Calculated properties

| formula | symmetry | theory | κph,a (300 K, r2SCAN BTE) [W m⁻¹ K⁻¹] | b-axis lattice thermal conductivity at 300 K from the Boltzmann transport equation with r2SCAN [W m⁻¹ K⁻¹] | lattice thermal conductivity κL in the c direction at 300 K from the phonon BTE with the r2SCAN functional [W m⁻¹ K⁻¹] | phonon mean-free-path at a normalised accumulated thermal conductivity of 0.5 at 300 K (Peierls–Boltzmann equation, r²SCAN) [nm] | average lattice thermal conductivity κL at 300 K without isotope scattering (Boltzmann transport equation, r2SCAN) [W m⁻¹ K⁻¹] | four-phonon scattering fraction for heat-carrying modes at 300 K from the Boltzmann transport equation with r2SCAN [%] |
|---|---|---|---|---|---|---|---|---|
| Mg2SnSiN4 | I-42m, no. 121 | DFT-r2SCAN | 53.05 | 53.05 | 41.86 | 212.5 | 55.21 | 1.7 |
| La4In4O11 | P1, no. 1 | DFT-r2SCAN | 2.04 | 1.85 | 1.91 | 33.2 | 1.94 | 13.5 |